- Rb₂HfClI₅ (I4mm), at p = 2 GPa: DFT-HSE06 theoretical E_gap 2.7 eV
- Cs4BiTaH12 (P-3m1): DFT-PBEsol volume per atom 18 Å³ per atom
- TiV₂NbO₈ (Immm): DFT-PBEsol ΔEf -2.7 eV per atom
- Cu2AlSe2 (I4/mmm): PW91 ΔEf -0.1 eV per atom
- Ba3ZrTi2O9 (Pmm2), +1.2% biaxial strain in the (001) plane: DFT-r2SCAN volume per atom 14 Å³ per atom
- NbTaCo₄ (F4̄3m): SevenNet-0 (machine-learned potential) Hill shear modulus 54.95 GPa, Young's modulus (Voigt–Reuss–Hill average) 151.5 GPa, C11 262.5 GPa, C12 180.0 GPa, C44 66.62 GPa, Voigt-Reuss-Hill Poisson ratio ν_VRH 0.378
- Pb₂ZrGeN₄ (Cm), -3% biaxial strain in (100), no Poisson relaxation: HSE06@PBE theoretical minimum direct band gap 2.771 eV
- Bi2GaTlO6 (P-6m2): DFT-PBEsol theoretical minimum direct band gap 1.921 eV